Simulation summary

A vanadium substitutional on In in D022 InPd3 (1 out of 8) was studied in r2SCAN, where its lattice constant a equals 4.080 Å, its lattice constant c equals 7.605 Å, its mean distance from the doped site to its 12 nearest neighbours equals 2.772 Å and its change in volume per atom equals -0.961 %. Mg_Al in AlGeO5Y (#55) (1 out of 4) was studied in r2SCAN, where its lattice constant a equals 7.220 Å, its lattice constant b equals 8.420 Å, its lattice constant c equals 5.672 Å, its mean distance from the doped site to its 6 nearest neighbours equals 1.991 Å and its change in volume per atom equals 1.794 %. Within r2SCAN, Bi substituting for Ge in BeAg2GeS4 (I-4) (1 in 4) is found to have a lattice constant a of 5.686 Å, a lattice constant c of 10.10 Å, a mean distance from the doped site to its 4 nearest neighbours of 2.597 Å and a change in volume per atom of 3.297 %. Within r2SCAN, Se substituting for O in Sc3IrO (Cmcm) (1 in 6) is found to have a lattice constant a of 3.420 Å, a lattice constant b of 11.37 Å, a lattice constant c of 8.760 Å, a mean distance from the doped site to its 6 nearest neighbours of 2.561 Å and a change in volume per atom of 5.642 %.